Re3Se4Cl (P-1): theory against experiment

### Band gap
| source | value | notes |
|---|---|---|
| hybrid DFT (HSE06) | 1.71 eV | calculated |
| HSE06@PBE | 1.62 eV | calculated |
| DFT-LDA | 0.89 eV | calculated |
| optB88-vdW | 1.03 eV | calculated |
| r2SCAN+rVV10 | 1.29 eV | calculated |
| PBE+D3(BJ) | 0.94 eV | calculated |
| DD-r2SCANH with spin-orbit coupling | 1.69 eV | calculated |
| DFT (PBE) | 1.24 eV | calculated |
| expt. | 1.48 eV | optical gap, indirect, exfoliated multilayer flakes |
| expt. | 1.58 eV | electronic gap, exfoliated multilayer flakes |